DFT results

Ga2TmTe3 [Immm]; DFT (PBEsol); f → unoccupied band transition energy within Hubbard-I 5.6 eV